First-principles data

β-phase Si3N4 (0001) surface functionalized with NH2 at 6.0 groups/nm² and NH at 6.0 groups/nm², etch step (*N)2(*NH)Si(SH) + HF(g) → (*N)2SiF(SH) + *NH2 (HF breaking the Si-N back bond (to *NH)), 1.50 nm² surface cell
functional: r2SCAN+rVV10
vacuum-aligned HOMO level of the starting slab: -4.55 eV
LUMO level of the slab before the etch step (E_vac = 0): -0.64 eV
Δμz per cell (surface with adsorbed products − initial surface, z pointing out of the surface): -0.24 e Å

MoO2Br2 adsorbed on H-precovered Mo(321) with 10.8 H atoms per nm², surface cell area 1.11 nm²
functional: RPBE//rev-vdW-DF2
remark: the same calculation in rev-vdW-DF2 missed its lab check on clean surfaces; it may split as it lands; a ligand has nearly left the adsorbed molecule; an adsorbed state may be short-lived
ΔΔE_ads vs. clean surface (positive = weaker binding): 1.76 eV

platinum (Pt) in Fm-3m, N interstitial (N_i), ground-state configuration, N adjacent to 4 Pt, N2 gas as the N reservoir
functional: r2SCAN
remark: this method missed its lab check on heats of solution; run without spin, though r2SCAN would give the crystal moments
solution energy E_sol excluding zero-point energy: 1.97 eV
dissolution energy including zero-point vibrational energy: 2.02 eV

a-SiO2 (4.1 OH/nm²), band of the bend of OH bonded to Si (mixed with the Si-O stretch of OH bonded to Si; motion of the slab's own bonds; the lower in wavenumber of 2 such; one mode per cell) at the reacting site before the step O-H* + SiH2I2 → O-SiH2I* + HI, cell area 1.5 nm²
functional: r2SCAN+rVV10
remark: one small patch, and a learned potential made the glass; less sure, as it couples to atoms that were held
contribution of the assigned motion to the band: 62 %

gas-phase reaction Mn(MeCp)(CO)3 + H2O → Mn(OH)(CO)3 + MeCpH
functional: ωB97M-V//PBE0-D3(BJ)
remark: not checked against measurements
ΔH_rxn at 298 K: 202.6 kJ mol⁻¹
free energy change ΔG for the reaction at 298 K, 1 bar: 184 kJ mol⁻¹
free energy change ΔG for the reaction at 500 K, 1 bar: 172 kJ mol⁻¹
free energy change ΔG for the reaction at 700 K, 1 bar: 161 kJ mol⁻¹

3C-silicon carbide in F-43m, Pt substituting for Si (PtSi), each chemical potential set to the energy per atom of the pure element
functional: HSE06
remark: a hybrid suits this metal reservoir poorly; not checked against measurements
ΔHf (EF = E_VBM + Eg/2): 5.19 eV
most stable charge state with the Fermi level at midgap: 1 e
formation energy at the VBM for charge state +2: 3.36 eV
formation energy at the VBM for charge state +1: 4.08 eV
formation energy at the VBM for charge state 0: 5.29 eV
formation energy at the VBM for charge state -1: 7.02 eV

Cu adatom on W(211)
functional: RPBE
remark: the same calculation in r2SCAN+rVV10 missed its lab check on metal adatoms
adatom adsorption energy, E_ads = E(slab+atom) − E(slab) − E(atom): -3.361 eV

silicon carbodiimide nitride (Si2CN4) in Aea2, B substituting for Si (BSi)
functional: r2SCAN with HSE06 band edges + a polaron self-interaction correction
remark: this method missed its lab check on levels
zero-phonon transition energy for electron capture by the q = 0 defect: 4.00 eV
reorganization energy for electron capture by the q = 0 defect: 0.80 eV
mean phonon energy ħω for electron capture at q = 0: 102 meV
lower bound to the Huang-Rhys S factor for electron capture at a centre in charge state 0: 7.8
classical NMP barrier (e⁻ capture, initial charge state 0): 3.18 eV
emission FWHM at 300 K for electron capture in charge state 0: 0.69 eV

Si_Al at the Σ3 (111)[1-10] STGB in CsCl-type RuAl, 1 solute atom per 0.62 nm²
functional: r2SCAN
remark: not checked against measurements; the fracture surfaces are metastable
Δ(2γ_int) per solute atom in the Rice-Wang model, solute at its most stable site on either fracture surface (negative = embrittling): -0.42 eV
change in ideal work of separation per area, solute in its most stable free-surface site on either side: -0.11 J m-2
E(solute at its most stable site on either fracture surface) − E(solute substituted in bulk RuAl): -0.35 eV

wurtzite AlN containing 8.33 at.% lanthanum relative to total cations, no applied stress, one SQS realization with cell contents Al44La4N48
functional: r2SCAN+rVV10
average AIM (Bader) charge of Al: 2.49 e
average AIM (Bader) charge of La: 1.81 e
average AIM (Bader) charge of N: -2.44 e

H-passivated Si(001)-(2×1) with −3.0% biaxial in-plane strain, reaction Ge (second layer) + Si (top layer) → Ge (top layer) + Si (second layer) (direct exchange between the top two layers; the two bonded atoms swap places directly, with no adatom or vacancy to help), 2.22 nm² surface cell
functional: transition-state theory on RPBE//r2SCAN+rVV10
remark: not checked against measurements
log10 of the rate constant in s⁻¹ at 400 °C: -7.9
log10 of the rate constant in s⁻¹ at 600 °C: -2.8
log10 of the rate constant in s⁻¹ at 800 °C: 0.4
log10 of the rate constant in s⁻¹ at 1000 °C: 2.6

amorphous In-Ga-O with In:Ga = 1:1, O atom (bonded to 2 In and 1 Ga; 3.49 Å from the defect) at an O vacancy holding two H (charge +2; as one H on metal and a hydroxyl; the missing O was bonded to 1 In and 2 Ga; nearest metals In at 2.0 Å, Ga at 2.2 Å, Ga at 2.2 Å, Ga at 3.2 Å and In at 3.3 Å)
functional: HSE06 on r2SCAN geometries
remark: such values missed their lab check; a learned potential made the glass; the structure isn't a minimum in HSE06
nuclear quadrupole coupling constant C_Q of ¹⁷O: 5.60 MHz

the gas-phase reaction Mo(CO)5 + Si(NH2)4 → MoH(NHSi(NH2)3)(CO)5, second reactant: a molecular model of an amino group; surface modeled: silicon nitride
functional: PW6B95-D3(BJ)//ωB97X-D3(BJ)
remark: not checked against measurements; the pair has a much lower bound form, so the molecule may stay on the site instead; the product's new H bridges the metal and a ligand's carbon
ΔrH(298 K): 69.1 kJ mol⁻¹

a 4-layer stack of WSe2 in AbA BcB CaC AbA stacking, sites lettered from the bottom, anions in capitals, doped by two symmetric gates, carriers at 300 K, atoms held fixed
functional: rev-vdW-DF2 with spin-orbit coupling
remark: not checked against measurements
fraction of the doped electrons in layer 3 from the bottom at n = 1×10¹³ cm⁻²: 0.24
fraction of the doped electrons in layer 4 from the bottom at n = 1×10¹³ cm⁻²: 0.08
fraction of the doped electrons in layer 1 from the bottom at n = 3×10¹³ cm⁻²: 0.31
fraction of the doped electrons in layer 2 from the bottom at n = 3×10¹³ cm⁻²: 0.30
fraction of the doped electrons in layer 3 from the bottom at n = 3×10¹³ cm⁻²: 0.24
fraction of the doped electrons in layer 4 from the bottom at n = 3×10¹³ cm⁻²: 0.15

antiparallel bilayer of CdI2-type PbCl2 on InSe in AbbA CbA stacking, anion positions in capital letters, lowest plane first, strained to remove the lattice mismatch
functional: optB86b-vdW
remark: not checked against measurements
calculated energy gap: 1.29 eV

rhodium aluminide (RhAl) in Pm-3m, O interstitial (O_i), energetically favored site, oxygen surrounded by 2 Al, supplied by H2O decomposition giving off H2
functional: PBEsol on rescaled r2SCAN geometries
remark: not checked against measurements
solution energy E_sol excluding zero-point energy: 2.98 eV
ZPE-corrected solution energy (ZPE from r2SCAN): 2.77 eV